Computed values

With r²SCAN, we obtain for RbCoO6I (P312) a length of lattice vector a of 4.973 angstrom and a lattice parameter c of 6.441 angstrom.